Computed values

SevenNet-l3i5 (machine-learned potential) predicts that AlHg3La [I4mm] (+1% (001) biaxial strain, out-of-plane dimension fixed) has an energy relative to the unstrained cell of 1.893 meV/atom and a mean in-plane stress, positive in tension of 1.177 GPa.
PET-OMat-S (machine-learned potential) gives NaGaO2 (sodium metagallate) [I-42d] (-3% (100) biaxial strain, out-of-plane dimension fixed) an energy relative to the unstrained cell of 12.97 meV/atom and a mean in-plane stress, positive in tension of -5.476 GPa.
SCAN+rVV10 gives GaAs (gallium monoarsenide) [P42/mnm] ((001)-plane biaxial strain: +1.2%) an energy relative to the unstrained cell of 2.698 meV/atom and a mean in-plane stress, positive in tension of 1.494 GPa.
PBEsol predicts that GaHg2CuTe3S [Cm] ((001)-plane biaxial strain: +1.2%) has an energy relative to the unstrained cell of 1.302 meV/atom and a mean in-plane stress, positive in tension of 0.614 GPa.
PET-OMat-S (machine-learned potential) gives KTaO3 [Pm-3m] (+1.5% uniaxial strain along [110]) an energy relative to the unstrained cell of 2.465 meV/atom and a uniaxial stress, positive in tension of 4.023 GPa.
OFR2 predicts that scheelite-type HfSiO4 [I41/a] (-2.4% biaxial strain in the (110) plane) has an energy relative to the unstrained cell of 16.50 meV/atom and a mean in-plane stress, positive in tension of -11.25 GPa.
rVV10 predicts that Al2AgCuC2O2Cl8 [P1] (uniaxial [010] strain of +1.5%, laterally clamped) has an energy relative to the unstrained cell of 0.515 meV/atom and a uniaxial stress, positive in tension of 0.455 GPa.
PET-OMat-S (machine-learned potential) gives CoAl4 [I4/mmm] (+3.38% shear strain between [110] and [001]) an energy relative to the unstrained cell of 0.920 meV/atom and a shear stress of 0.646 GPa.
r²SCAN+D3(BJ) predicts that NbLaBa2O6 [C2/m] (uniaxial [010] strain of +2%, laterally clamped) has an energy relative to the unstrained cell of 3.947 meV/atom and a uniaxial stress, positive in tension of 3.873 GPa.
PBEsol predicts that InScYN3 [P3m1] ((0001)-plane biaxial strain: -3%) has an energy relative to the unstrained cell of 31.61 meV/atom and a mean in-plane stress, positive in tension of -13.75 GPa.
rev-vdW-DF2 gives SrCaBi2O6 [R3] (-1.5% biaxial strain in the (10-10) plane) an energy relative to the unstrained cell of 2.932 meV/atom and a mean in-plane stress, positive in tension of -1.977 GPa.
SG4 gives ordered Mg0.5Zn0.5Te [I-42d] ((110)-plane biaxial strain: +1%) an energy relative to the unstrained cell of 1.224 meV/atom and a mean in-plane stress, positive in tension of 0.680 GPa.